VWPd4 (P4/mmm), (110) surface, 7.7 Å film by HSE06 => work function Φ 4.45 eV